Simulation summary

crystal	case	method	remark	E_seg (layer 6 → top layer), negative if favorable [eV]	segregation energy from the 6th to the 2nd atomic layer, negative if favorable [eV]	ΔE_seg from layer 6 to layer 3, negative when the atom prefers layer 3 [eV]	layer-6-to-layer-4 segregation energy, negative values favour segregation [eV]
clean AlSb(110)	neutral Bi atom on Sb's site, 1.61 nm² cell	ωB97M-V//r2SCAN+rVV10	r2SCAN+rVV10 missed its lab check	-0.28	-0.02	-0.03	0.00
clean AlAs(110) surface	neutral Sb atom on As's site, in-plane supercell area 1.36 nm²	HSE06-D3(BJ)//r2SCAN+rVV10	r2SCAN+rVV10 missed its lab check	-0.38	-0.05	-0.09	-0.02
clean GaSb(110) surface	neutral C atom on Sb's site, in-plane supercell area 1.58 nm²	HSE06-D3(BJ)//r2SCAN+rVV10	r2SCAN+rVV10 missed its lab check; its electronic state is in doubt	-0.17	-0.39	0.03	-0.08
clean InAs(110) surface	neutral Be atom on In's site, in-plane supercell area 1.57 nm²	RPBE//r2SCAN+rVV10	r2SCAN+rVV10 missed its lab check; may include the trapping of the dopant's carrier	0.33	0.25	0.00	0.00